Simulation summary

Within Boltzmann equation in the hybrid HSE06, with Mo's mass set to 127.6, double perovskite Ba2MnMoO6 (temperature: 300, mass of: Mo, mass: 127.6) (remark: without scattering by spins) is found to have a lattice thermal conductivity along the b axis at 300 K from the Boltzmann transport equation in HSE06 with the atomic mass of one element changed of 3.30 W/mK and a κ_lat,c (300 K, BTE, HSE06, mass substitution on one element) of 3.30 W/mK.

tetragonal Ho5CuS4 (I4/m) (temperature: 300, mass of: S, mass: 126.0) was studied in Boltzmann equation in the hybrid HSE06, with S's mass set to 126 (remark: without scattering by electrons; metallic, and in good metals electrons carry most of the heat; the lattice part leaves out scattering by electrons, so may be too high), where its lattice thermal conductivity along the b axis at 300 K from the Boltzmann transport equation in HSE06 with the atomic mass of one element changed equals 12.15 W/mK and its κ_lat,c (300 K, BTE, HSE06, mass substitution on one element) equals 16.03 W/mK.

orthorhombic CsNiFeF6 (Imma) (temperature: 300, mass of: Cs, mass: 12.0) was studied in Boltzmann equation in the hybrid HSE06, with Cs's mass set to 12 (remark: without scattering by spins), where its lattice thermal conductivity along the b axis at 300 K from the Boltzmann transport equation in HSE06 with the atomic mass of one element changed equals 2.09 W/mK and its κ_lat,c (300 K, BTE, HSE06, mass substitution on one element) equals 1.90 W/mK.

Within Boltzmann equation in the hybrid HSE06, with Se's mass set to 200.6, orthorhombic Y2GaSe (Cmcm) (temperature: 300, grain: 20, mass of: Se, mass: 200.6) (remark: without scattering by electrons; metallic, and in good metals electrons carry most of the heat; the lattice part leaves out scattering by electrons, so may be too high) is found to have a lattice thermal conductivity along the b axis at 300 K from the Boltzmann transport equation in HSE06 with the atomic mass of one element changed of 4.44 W/mK, a κ_lat,c (300 K, BTE, HSE06, mass substitution on one element) of 12.26 W/mK and a κl,avg (grain size 20 nm, T = 300 K, BTE/HSE06, mass of one species changed) of 3.76 W/mK.

tetragonal Sc2SiTe (I4_1/amd) (temperature: 300, grain: 20, mass of: Si, mass: 127.6) was studied in Boltzmann equation in the hybrid HSE06, with Si's mass set to 127.6 (remark: without scattering by electrons; metallic, and in good metals electrons carry most of the heat; the lattice part leaves out scattering by electrons, so may be too high), where its lattice thermal conductivity along the b axis at 300 K from the Boltzmann transport equation in HSE06 with the atomic mass of one element changed equals 13.14 W/mK, its κ_lat,c (300 K, BTE, HSE06, mass substitution on one element) equals 8.80 W/mK and its κl,avg (grain size 20 nm, T = 300 K, BTE/HSE06, mass of one species changed) equals 4.45 W/mK.

orthorhombic BaY2NiO5 (Immm) (temperature: 300, mass of: Ba, mass: 24.0) was studied in Boltzmann equation in the hybrid HSE06, with Ba's mass set to 24 (remark: without scattering by spins), where its lattice thermal conductivity along the b axis at 300 K from the Boltzmann transport equation in HSE06 with the atomic mass of one element changed equals 3.17 W/mK and its κ_lat,c (300 K, BTE, HSE06, mass substitution on one element) equals 3.02 W/mK.

Within Boltzmann equation in the hybrid HSE06, with Li's mass set to 1, LiMnVO4 (P4122) (temperature: 300, grain: 50, mass of: Li, mass: 1.0) (remark: without scattering by spins) is found to have a lattice thermal conductivity along the b axis at 300 K from the Boltzmann transport equation in HSE06 with the atomic mass of one element changed of 2.98 W/mK, a κ_lat,c (300 K, BTE, HSE06, mass substitution on one element) of 3.25 W/mK and a κl,avg (grain size 50 nm, T = 300 K, BTE/HSE06, mass of one species changed) of 2.19 W/mK.

Within Boltzmann equation in the hybrid HSE06, with Sc's mass set to 167.3, orthorhombic Sc2GaTe (Cmcm) (temperature: 300, grain: 20, mass of: Sc, mass: 167.3) (remark: without scattering by electrons; metallic, and in good metals electrons carry most of the heat; the lattice part leaves out scattering by electrons, so may be too high) is found to have a lattice thermal conductivity along the b axis at 300 K from the Boltzmann transport equation in HSE06 with the atomic mass of one element changed of 1.94 W/mK, a κ_lat,c (300 K, BTE, HSE06, mass substitution on one element) of 6.18 W/mK and a κl,avg (grain size 20 nm, T = 300 K, BTE/HSE06, mass of one species changed) of 1.98 W/mK.

monoclinic Cu2HgGeTe2Se2 (C2) (temperature: 300, mass of: Hg, mass: 112.4) was studied in Boltzmann equation in the hybrid HSE06, with Hg's mass set to 112.4 (remark: k-mesh untested), where its lattice thermal conductivity along the b axis at 300 K from the Boltzmann transport equation in HSE06 with the atomic mass of one element changed equals 2.59 W/mK and its κ_lat,c (300 K, BTE, HSE06, mass substitution on one element) equals 2.53 W/mK.

orthorhombic Tb3GaTe2 (Immm) (temperature: 300, mass of: Ga, mass: 280.0) was studied in Boltzmann equation in the hybrid HSE06, with Ga's mass set to 280 (remark: without scattering by electrons; metallic, and in good metals electrons carry most of the heat; the lattice part leaves out scattering by electrons, so may be too high), where its lattice thermal conductivity along the b axis at 300 K from the Boltzmann transport equation in HSE06 with the atomic mass of one element changed equals 13.18 W/mK and its κ_lat,c (300 K, BTE, HSE06, mass substitution on one element) equals 5.83 W/mK.

tetragonal MgMnTe2 (P-4m2) (temperature: 300, mass of: Mg, mass: 112.4) was studied in Boltzmann equation in the hybrid HSE06, with Mg's mass set to 112.4 (remark: without scattering by spins), where its lattice thermal conductivity along the b axis at 300 K from the Boltzmann transport equation in HSE06 with the atomic mass of one element changed equals 7.65 W/mK and its κ_lat,c (300 K, BTE, HSE06, mass substitution on one element) equals 8.12 W/mK.

hexagonal TlSc3N2 (P6_3/mmc) (temperature: 300, mass of: Tl, mass: 27.0) was studied in Boltzmann equation in the hybrid HSE06, with Tl's mass set to 27 (remark: without scattering by electrons; metallic, and in good metals electrons carry most of the heat; the lattice part leaves out scattering by electrons, so may be too high), where its lattice thermal conductivity along the b axis at 300 K from the Boltzmann transport equation in HSE06 with the atomic mass of one element changed equals 27.78 W/mK and its κ_lat,c (300 K, BTE, HSE06, mass substitution on one element) equals 10.11 W/mK.

rhombohedral Y2CTe (R-3m) (temperature: 300, mass of: Te, mass: 79.0) was studied in Boltzmann equation in the hybrid HSE06, with Te's mass set to 79 (remark: without scattering by electrons; metallic, and in good metals electrons carry most of the heat; the lattice part leaves out scattering by electrons, so may be too high), where its lattice thermal conductivity along the b axis at 300 K from the Boltzmann transport equation in HSE06 with the atomic mass of one element changed equals 6.15 W/mK and its κ_lat,c (300 K, BTE, HSE06, mass substitution on one element) equals 7.36 W/mK.

calcite-type vanadium borate (temperature: 300, grain: 50, mass of: O, mass: 64.0) was studied in Boltzmann equation in the hybrid HSE06, with O's mass set to 64 (remark: without scattering by spins), where its lattice thermal conductivity along the b axis at 300 K from the Boltzmann transport equation in HSE06 with the atomic mass of one element changed equals 19.64 W/mK, its κ_lat,c (300 K, BTE, HSE06, mass substitution on one element) equals 19.35 W/mK and its κl,avg (grain size 50 nm, T = 300 K, BTE/HSE06, mass of one species changed) equals 10.91 W/mK.